Simulation summary

Q: What does rev-vdW-DF2 give for Ni2Al3(10-10) surface (space group P-3m1) (outer planes as cut: AlNi/Al/AlNi/AlNi at depths of 0.0/1.2/2.3/3.5 Å, axes: 4.0 × 4.0 × 4.9 Å) (remark: not checked against measurements)?
A: The surface energy per unit area is 2.31 J/m².

Task: estimate the r2SCAN on r2SCAN+rVV10 geometries result for a Si atom (in C3H9Si; bonded to 3 C, and to N of the surface) of the adsorbed product of the step N-H* + SiMe3(NMe2) → N-SiMe3* + HNMe2 on β-Si3N4(10-10) with 4.5 NH2 and 4.5 NH per nm² (coverage 0.76 per nm²) (remark: the product may have lower forms).
Answer: Bader atomic charge q(Si) in the electronic ground state 2.87 e, final-state partial charge on Si from Bader analysis, including the charge of the core hole 2.15 e and adsorbate Bader electron gain in the core-hole state (overstates charge transfer) 0.32

Q: What does r2SCAN+rVV10//rev-vdW-DF2 give for the dissociation of cyclo[CCH2CH2CHCHCH2CH2CH]* into cyclo[CCH2CHCHCHCH2CH2CH]* and H* on the Si-terminated IrSi(011) surface (axes b < a < c) (remark: not checked against measurements)?
A: The reaction energy relative to isolated adsorbed species, without coadsorbate interactions is 0.10 eV.

Q: What does HSE06 on r2SCAN geometries give for an O atom (bonded to 1 In and 2 Zn at 1.86 to 2.10 Å) in amorphous In-Zn-O with In:Zn = 2:1 (quenched sample no. 2, free of defects) (remark: such values missed their lab check; a learned potential made the glass)?
A: The nuclear quadrupole coupling constant C_Q of ¹⁷O is 4.67 MHz.